Calculated properties

[SevenNet-0 (machine-learned potential)] Sr5Sb2OTe in P4/mmm: GH = 12.98 GPa, VRH Young's modulus = 34.82 GPa, elastic stiffness coefficient c11 = 69.58 GPa, elastic stiffness coefficient c12 = 26.46 GPa, elastic stiffness coefficient c13 = 20.93 GPa, elastic stiffness coefficient c33 = 56.69 GPa